Computed values

RhSi (Pm-3m) | r2SCAN meta-GGA | integrated solar absorptance A_sol of an optically flat surface 38 % | −ε_1/ε_2 at 633 nm 0.39 | power reflection coefficient at 633 nm 52 % | daylight transmittance at a film thickness of 10 nm 41 % | reflectance difference between polarizations at 633 nm 0 points | imaginary part of the interband dielectric function averaged over 800–2500 nm 14.1
YSe2 (P4/nmm) | r²SCAN+rVV10 | integrated solar absorptance A_sol of an optically flat surface 48 % | −ε_1/ε_2 at 633 nm 0.00 | power reflection coefficient at 633 nm 48 % | daylight transmittance at a film thickness of 10 nm 79 % | reflectance difference between polarizations at 633 nm 30 points
ScTiNi2Si2 (P21/m) | r2SCAN meta-GGA | integrated solar absorptance A_sol of an optically flat surface 46 % | −ε_1/ε_2 at 633 nm 0.00 | power reflection coefficient at 633 nm 53 % | daylight transmittance at a film thickness of 10 nm 24 % | reflectance difference between polarizations at 633 nm 12 points | imaginary part of the interband dielectric function averaged over 800–2500 nm 32.4
rhombohedral S₆Ta₃Tl₂ (R32) | r²SCAN+rVV10 | integrated solar absorptance A_sol of an optically flat surface 67 % | −ε_1/ε_2 at 633 nm 0.00 | power reflection coefficient at 633 nm 26 %
delafossite CoO₂Pt | r²SCAN+rVV10 | integrated solar absorptance A_sol of an optically flat surface 47 % | −ε_1/ε_2 at 633 nm 0.00 | power reflection coefficient at 633 nm 44 %
tetragonal ordered Ba₀.₅Sr₀.₅Si₂ (I4̄m2) | r2SCAN meta-GGA | integrated solar absorptance A_sol of an optically flat surface 46 % | −ε_1/ε_2 at 555 nm 0.03 | power reflection coefficient at 555 nm 40 % | daylight transmittance at a film thickness of 10 nm 42 % | reflectance difference between polarizations at 555 nm 15 points | principal plasma energy ratio ħω_p,mid/ħω_p,max 1
hexagonal CsTaTe₃ (P6₃/mmc) | r²SCAN+rVV10 | integrated solar absorptance A_sol of an optically flat surface 64 % | −ε_1/ε_2 at 633 nm 0.00 | power reflection coefficient at 633 nm 36 % | daylight transmittance at a film thickness of 10 nm 59 % | reflectance difference between polarizations at 633 nm 34 points
rhombohedral B₆Ba₂Ni₉ (R3̄c) | r2SCAN meta-GGA | integrated solar absorptance A_sol of an optically flat surface 48 % | −ε_1/ε_2 at 800 nm 0.00 | power reflection coefficient at 800 nm 53 % | daylight transmittance at a film thickness of 10 nm 30 % | reflectance difference between polarizations at 800 nm 11 points | principal plasma energy ratio ħω_p,mid/ħω_p,max 0.70
tetragonal Al₂Pt₂Y (P4/nmm) | r2SCAN meta-GGA | integrated solar absorptance A_sol of an optically flat surface 37 % | −ε_1/ε_2 at 633 nm 0.65 | power reflection coefficient at 633 nm 63 % | daylight transmittance at a film thickness of 10 nm 36 %
Au3GaSb2 (P-62m) | r²SCAN+rVV10 | integrated solar absorptance A_sol of an optically flat surface 25 % | −ε_1/ε_2 at 633 nm 0.70 | power reflection coefficient at 633 nm 72 % | daylight transmittance at a film thickness of 10 nm 19 % | reflectance difference between polarizations at 633 nm 1 points | imaginary part of the interband dielectric function averaged over 800–2500 nm 66.8
monoclinic Nb₂Se₃ (P2₁/m) | r²SCAN+rVV10 | integrated solar absorptance A_sol of an optically flat surface 59 % | −ε_1/ε_2 at 633 nm 0.00 | power reflection coefficient at 633 nm 39 %
orthorhombic GaInLi (Cmcm) | r2SCAN meta-GGA | integrated solar absorptance A_sol of an optically flat surface 23 % | −ε_1/ε_2 at 250 nm 2.50 | power reflection coefficient at 250 nm 78 % | daylight transmittance at a film thickness of 10 nm 14 %
cubic ordered PdGa₀.₅Al₀.₅ (Fm3̄m) | r2SCAN meta-GGA | integrated solar absorptance A_sol of an optically flat surface 27 % | −ε_1/ε_2 at 633 nm 2.33 | power reflection coefficient at 633 nm 76 % | daylight transmittance at a film thickness of 10 nm 64 %
tetragonal BaMg₄Si₂ (P4₂/mnm) | r²SCAN+rVV10 | integrated solar absorptance A_sol of an optically flat surface 46 % | −ε_1/ε_2 at 1550 nm 0.15 | power reflection coefficient at 1550 nm 58 % | daylight transmittance at a film thickness of 10 nm 21 % | reflectance difference between polarizations at 1550 nm 17 points | principal plasma energy ratio ħω_p,mid/ħω_p,max 1
trigonal As₂P₇Sn₁₂ (P3m1) | r2SCAN meta-GGA | integrated solar absorptance A_sol of an optically flat surface 28 % | −ε_1/ε_2 at 633 nm 0.31 | power reflection coefficient at 633 nm 69 % | daylight transmittance at a film thickness of 10 nm 11 % | reflectance difference between polarizations at 633 nm 1 points | principal plasma energy ratio ħω_p,mid/ħω_p,max 0.97
KTe3 (Cmcm) | r²SCAN+rVV10 | integrated solar absorptance A_sol of an optically flat surface 32 % | −ε_1/ε_2 at 633 nm 9.14 | power reflection coefficient at 633 nm 68 %
trigonal Li₂Ni₃Si₄ (P3̄m1) | r2SCAN meta-GGA | integrated solar absorptance A_sol of an optically flat surface 35 % | −ε_1/ε_2 at 633 nm 1.00 | power reflection coefficient at 633 nm 68 % | daylight transmittance at a film thickness of 10 nm 40 % | reflectance difference between polarizations at 633 nm 3 points | principal plasma energy ratio ħω_p,mid/ħω_p,max 1
ScCuP2 (P4/nmm) | r²SCAN+rVV10 | integrated solar absorptance A_sol of an optically flat surface 45 % | −ε_1/ε_2 at 1550 nm 0.78 | power reflection coefficient at 1550 nm 71 % | reflectance difference between polarizations at 1550 nm 38 points
tetragonal Al₂BaPt₂ (P4/nmm) | r²SCAN+rVV10 | integrated solar absorptance A_sol of an optically flat surface 34 % | principal plasma energy ratio ħω_p,mid/ħω_p,max 1 | average 400–700 nm optical absorption per particle volume for a small spherical nanoparticle in water 30.8 μm² per μm³
tetragonal CaIn₂Pb (P4/mmm) | r2SCAN meta-GGA | integrated solar absorptance A_sol of an optically flat surface 19 % | −ε_1/ε_2 at 633 nm 1.41 | power reflection coefficient at 633 nm 79 % | daylight transmittance at a film thickness of 10 nm 23 % | reflectance difference between polarizations at 633 nm 8 points
Pd5ZnSe (P4/mmm) | r2SCAN meta-GGA | integrated solar absorptance A_sol of an optically flat surface 35 % | −ε_1/ε_2 at 633 nm 0.44 | power reflection coefficient at 633 nm 65 % | daylight transmittance at a film thickness of 10 nm 21 % | reflectance difference between polarizations at 633 nm 2 points | imaginary part of the interband dielectric function averaged over 800–2500 nm 49.0
BaSrCu4As4 (P4mm) | r2SCAN meta-GGA | integrated solar absorptance A_sol of an optically flat surface 50 % | −ε_1/ε_2 at 800 nm 0.55 | power reflection coefficient at 800 nm 50 % | daylight transmittance at a film thickness of 10 nm 55 % | reflectance difference between polarizations at 800 nm 46 points
rhombohedral AsTe₂Zr₂ (R3̄m) | r2SCAN meta-GGA | integrated solar absorptance A_sol of an optically flat surface 56 % | −ε_1/ε_2 at 633 nm 0.00 | power reflection coefficient at 633 nm 41 % | daylight transmittance at a film thickness of 10 nm 34 %
rhombohedral BaIn₆ (R3̄m) | r2SCAN meta-GGA | integrated solar absorptance A_sol of an optically flat surface 33 % | −ε_1/ε_2 at 633 nm 0.20 | power reflection coefficient at 633 nm 69 % | daylight transmittance at a film thickness of 10 nm 14 % | reflectance difference between polarizations at 633 nm 3 points